Ga on Al's site next to Hf on Al's site in θ-Al2O3 (space group C2/m) (charge 0, spin 1/2, on the Al site with 4 O at a mean 1.77 Å and the Al site with 6 O at a mean 1.93 Å, about C1 symmetry, nucleus: Al with 6 O at 1.83 to 2.00 Å, 3.06 Å from the atom with the most spin) was studied in r²SCAN on HSE06 geometries (remark: this charge is never the stable one), where its quadrupole coupling constant CQ(²⁷Al) equals -3.79 MHz and its spin density integrated over the atom's Voronoi cell equals 0.009 electrons.

Within hybrid DFT (HSE06), the Hᵢ-B_Al complex in wurtzite aluminum nitride (space group P6₃mc) (charge 0, spin 1/2, about Cs symmetry, nucleus: Al with 4 N at 1.87 to 1.93 Å, 3.1 Å from the atom with the most spin, mean of 2 alike) (remark: this charge is never the stable one) is found to have a quadrupole coupling constant CQ(²⁷Al) of 2.87 MHz, an asymmetry parameter η of 0.85, a spin density integrated over the atom's Voronoi cell of 0.011 electrons, a s-orbital spin population in the atom's PAW sphere of 0.002 electrons, an integrated p spin density inside the atomic PAW sphere of 0.002 electrons and a d-orbital spin population in the atom's PAW sphere of 0.002 electrons.